Crystal	Space group	System	Functional	Remark	Result	measured
CrTaNbC3	I4mm	-	DFT-LDA	-	energy of formation -0.35 eV per atom	-
Cd6SSe3Te2	P3m1	-	GGA-PBEsol	-	density of states within about 0.4 eV of the Fermi level 0.197 states/eV per atom; shear modulus (Hill average) 26.67 GPa; Young's modulus (Hill average) 70.60 GPa; Poisson's ratio (Hill average) 0.324; longitudinal speed of sound in a polycrystal 3.795 km/s; transverse speed of sound in a polycrystal 1.937 km/s	-
Ta2NbWO8	C2/m	-1.2% isotropic strain within the (001) plane	GGA-PBE	-	calculated band gap 0.00 eV	-
Ba3Zr2O7	I4/mmm	-	r2SCAN meta-GGA	-	calculated band gap 3.72 eV	-
corundum V2O3	R-3c	-2.4% uniaxial deformation along [0001]	GGA-PBEsol	-	lattice constant a 4.821 Å; lattice constant c 13.89 Å; density 5.342 g/cm³; mean distance to the nearest neighbour 1.940 Å; shortest distance from O to its first shell of neighbours 1.940 Å; longest distance from O to its first shell of neighbours 2.010 Å	unstrained V2O3 (R-3c): density 4.87 g/cm³ (293 K); unstrained V2O3 (corundum, R-3c): a = 4.952, c = 14.003 Å (single crystal, metallic phase)
double perovskite Ba2ScNbO6	-	-	GGA-PBE	-	volume 14.2 Å³ per atom	-
L1₁-ordered CuPt	-	fixed NiPt cell	vdW-DF-C09	-	density of states within about 0.2 eV of the Fermi level 0.421 states/eV per atom; mean Fermi velocity 7.420 10⁵ m/s	-
BiBr	C2/m	-	r2SCAN+D3(BJ)	-	mean distance from the Br site to its 2 nearest neighbours 2.918 Å	-
Mo2Pt3	P-3m1	-	GGA-PBEsol	-	density of states within about 0.2 eV of the Fermi level 1.264 states/eV per atom	-
CdZnSSe	Pmm2	-1.6% uniaxial deformation along [001]	Stillinger-Weber (force field)	-	lowest optical phonon at the zone centre (negative if imaginary) 126.3 cm⁻¹	-
YAl2InN4	I-4m2	-	MACE-MPA-0 (machine-learned potential)	without LO-TO splitting	top optical phonon 612 cm⁻¹	-
Si3CGe2	P3m1	-	PET-OMat-S (machine-learned potential)	-	elastic constant C44 52.93 GPa	-